First-principles data

crystal  symmetry  functional  result
Au6CuZn2  C2/m  DFT-r2SCAN  Cu–Au nearest-neighbor distance 2.65 Å; Au–Zn nearest-neighbor distance 2.67 Å
La2Se3 (lanthanum(III) selenide)  Pnma  r2SCAN+rVV10  La–Se nearest-neighbor distance 3.00 Å
Cs2AgI3  Pnma  r2SCAN+rVV10  Ag–I nearest-neighbor distance 2.84 Å; Cs–I nearest-neighbor distance 3.79 Å
CaRu2Sc3  P4/mmm  DFT-r2SCAN  Sc–Ru nearest-neighbor distance 2.70 Å; distance between nearest calcium atoms 3.26 Å
Pd3Sn  Pmmn  DFT-r2SCAN  Pd–Sn nearest-neighbor distance 2.79 Å; distance between nearest palladium atoms 2.80 Å
ClErMoO4  C2/m  DFT-r2SCAN  Mo–O nearest-neighbor distance 1.74 Å; Er–O nearest-neighbor distance 2.25 Å; Er–Cl nearest-neighbor distance 2.68 Å
Ge2NiSr  R-3m  DFT-r2SCAN  Ni–Ge nearest-neighbor distance 2.44 Å; Sr–Ge nearest-neighbor distance 3.16 Å
Al3Ba2Ge4Mg  P-4m2  DFT-r2SCAN  Al–Ge nearest-neighbor distance 2.61 Å; Mg–Ge nearest-neighbor distance 2.75 Å; Ba–Ge nearest-neighbor distance 3.42 Å
Co5SbY12  Immm  DFT-r2SCAN  distance between nearest cobalt atoms 2.16 Å; Y–Co nearest-neighbor distance 2.73 Å; Y–Sb nearest-neighbor distance 3.43 Å
B3H12Pa  Fm-3c  DFT-r2SCAN  B–H nearest-neighbor distance 1.23 Å; Pa–H nearest-neighbor distance 2.40 Å
Mg3TiZr12  P4/mmm  DFT-r2SCAN  Zr–Ti nearest-neighbor distance 3.11 Å; distance between nearest zirconium atoms 3.11 Å; Mg–Zr nearest-neighbor distance 3.16 Å
CsRbSSe  P3m1  r2SCAN+rVV10  Se–S nearest-neighbor distance 2.28 Å; Rb–S nearest-neighbor distance 3.30 Å; Cs–S nearest-neighbor distance 3.60 Å
In3MgPt12  P4/mmm  DFT-r2SCAN  Mg–Pt nearest-neighbor distance 2.77 Å; distance between nearest platinum atoms 2.77 Å; Pt–In nearest-neighbor distance 2.82 Å
ScNb4Mn5  P4/mmm  DFT-r2SCAN  Nb–Mn nearest-neighbor distance 2.64 Å; Sc–Mn nearest-neighbor distance 2.95 Å
HgLa2S4  C2/m  r2SCAN+rVV10  Hg–S nearest-neighbor distance 2.32 Å; La–S nearest-neighbor distance 2.78 Å
AgBaCa2  Immm  DFT-r2SCAN  Ca–Ag nearest-neighbor distance 3.13 Å; Ba–Ag nearest-neighbor distance 3.64 Å
La2TeZn  Cmcm  r2SCAN+rVV10  distance between nearest zinc atoms 2.89 Å; La–Te nearest-neighbor distance 3.21 Å; La–Zn nearest-neighbor distance 3.24 Å
Li4V2F9  P-3c1  r2SCAN+U  V–F nearest-neighbor distance 1.96 Å; Li–F nearest-neighbor distance 1.97 Å
Y6MgRu5  Immm  DFT-r2SCAN  Y–Ru nearest-neighbor distance 2.91 Å; Y–Mg nearest-neighbor distance 3.06 Å
BiFr2SbSr2  P4mm  r2SCAN+rVV10  Sr–Sb nearest-neighbor distance 3.32 Å; Sr–Bi nearest-neighbor distance 3.37 Å; Fr–Bi nearest-neighbor distance 3.91 Å; Fr–Sb nearest-neighbor distance 3.92 Å
C19H18O3  P-1  r2SCAN+rVV10  C–H nearest-neighbor distance 1.08 Å; C–O nearest-neighbor distance 1.22 Å; distance between nearest carbon atoms 1.29 Å
InHF  C2/m  r2SCAN+rVV10  distance between nearest hydrogen atoms 0.75 Å; In–F nearest-neighbor distance 2.25 Å
IrOY3  Cmcm  DFT-r2SCAN  Y–O nearest-neighbor distance 2.38 Å; Y–Ir nearest-neighbor distance 2.86 Å
KPu2F11  Ibam  r2SCAN+U  Pu–F nearest-neighbor distance 2.03 Å; K–F nearest-neighbor distance 2.73 Å
Al11MnY  C2/m  DFT-r2SCAN  distance between nearest aluminum atoms 2.59 Å; Mn–Al nearest-neighbor distance 2.59 Å; Y–Al nearest-neighbor distance 3.23 Å
SrHfTe3  C2  r2SCAN+rVV10  Hf–Te nearest-neighbor distance 2.89 Å; Sr–Te nearest-neighbor distance 3.21 Å
NiMnTe6  R-3  DFT-r2SCAN  Ni–Te nearest-neighbor distance 2.59 Å; Mn–Te nearest-neighbor distance 2.74 Å
C14H16MgN2O12  P-1  r2SCAN+rVV10  H–O nearest-neighbor distance 0.97 Å; H–C nearest-neighbor distance 1.08 Å; N–O nearest-neighbor distance 1.22 Å; C–O nearest-neighbor distance 1.25 Å; distance between nearest carbon atoms 1.38 Å; Mg–O nearest-neighbor distance 2.05 Å
CNb2Sb2  R-3m  r2SCAN+rVV10  Nb–C nearest-neighbor distance 2.20 Å; Nb–Sb nearest-neighbor distance 2.99 Å
RhTa3  P4/mmm  DFT-r2SCAN  Ta–Rh nearest-neighbor distance 2.78 Å; distance between nearest tantalum atoms 2.82 Å
Ag6CdTe4  I-42m  r2SCAN+rVV10  Ag–Te nearest-neighbor distance 2.85 Å; Cd–Te nearest-neighbor distance 2.88 Å; distance between nearest silver atoms 2.89 Å
Cr2PdPt9  P4/mmm  DFT-r2SCAN  Cr–Pt nearest-neighbor distance 2.72 Å; distance between nearest platinum atoms 2.75 Å; Pd–Pt nearest-neighbor distance 2.76 Å